{"compound": "MgPtO3", "space_group": "R-3, #148", "method": "DFT (r2SCAN)", "atomic volume [Å^3/atom]": 10.8}
{"compound": "pentaniobium trisilicide", "space_group": "I4/mcm, #140", "system": "(112) surface, slab: large", "method": "RPBE", "hydrogen adsorption energy calculated with the RPBE functional [eV]": -1.02}